net ALD reaction MoCl4(g) + 4/3 SiH3CH3(g) → Mo(s) + 2 H2(g) + 4/3 SiCl3CH3(g) by ωB97M-V with measured sublimation enthalpies (remark: this method missed its lab check) => reaction enthalpy at 298 K -4.16 eV
reaction Rh(Me-amd)(CO)2(g) + 5/2 O3(g) → Rh(s) + 2 HCN(g) + 3 CO(g) + 5/2 O2(g) + CH4(g) + 3/2 H2O(g), Me-amd: N,N'-dimethylacetamidinate by ωB97M(2) with measured sublimation enthalpies (remark: the same calculation in ωB97M-V missed its lab check) => reaction enthalpy at 298 K -7.17 eV
reaction Ir(MeCp)(cod)(g) + 14 NH3(g) → Ir(s) + 14 HCN(g) + 47/2 H2(g), cod: 1,5-cyclooctadiene by ωB97M-V with measured sublimation enthalpies (remark: this method missed its lab check) => reaction enthalpy at 298 K 25.89 eV
the reaction Ru(cymene)(chd)(g) + 16 HCOOH(g) → Ru(s) + 32 CO(g) + 27 H2(g), chd: 1,3-cyclohexadiene, cymene: p-cymene by CCSD(T) with measured sublimation enthalpies => reaction enthalpy at 298 K 24.05 eV
reaction 1/2 [NiCl2]2(g) + 3 SiH3CH3(g) → NiSi2(s) + SiCl2(g) + 3 H2(g) + 3 CH4(g) by ωB97M(2) with measured sublimation enthalpies and rev-vdW-DF2's formation energy of the solid (remark: the same calculation in ωB97M-V missed its lab check) => reaction enthalpy at 298 K -2.40 eV
reaction 3 RhCl(PF3)2(g) + 11/2 SiH3N(CH3)2(g) → Rh3Si4(s) + 6 PF3(g) + 11/2 CH3NCH2(g) + 3/2 SiCl2(g) + 11 H2(g) by CCSD(T) with measured sublimation enthalpies and rev-vdW-DF2's formation energy of the solid => reaction enthalpy at 298 K 0.55 eV